DFT results

With MVS, we obtain for Hg2Cd4S3Se3 (space group P3m1) (+0.8% biaxial strain in the (0001) plane) a calculated smallest direct gap of 1.274 eV.